## Ti$_{4}$C$_{2}$Te$_{3}$Se (Amm2)
rev-vdW-DF2 results
volumetric mass density: 5.153 g/cc
nearest-neighbor distance averaged over all atoms: 2.359 Å
cell parameter a: 5.844 Å
unit cell dimension b: 5.842 Å
c lattice constant: 12.78 Å
average distance d$_{avg}$ from Te to the 4 nearest atoms: 2.861 Å

## SnSSe (P3m1), free-standing 2D crystal, N = 4 layers
HSE06@PBE results
theoretical E$_{g}$ (direct): 1.666 eV

## intermetallic PtNi$_{3}$Al$_{4}$(110) surface (P4/mmm), d$_{slab}$ = 4.1 Å
LDA results
remark: doubtful: it includes the strain energy of another functional's geometry
surface formation energy: 2.03 J/m2

## yttrium aluminum oxide YAlO$_{3}$, film, in (11$\bar{2}$0) orientation,, film thickness ~8 Å, plane indexed on the ordered lattice
BLYP results
E$_{vac}$ − E$_{VBM}$: 6.18 eV